Compound & Space group & Theory & Remark & Alloy formation enthalpy from the P63/mmc parent compounds SrTe and PbTe [meV/atom] \\
\hline
Sr5PbTe6 & P-31m & vdW-DF3-opt1 & doubtful: it includes the strain energy of another functional's geometry & 3.871 \\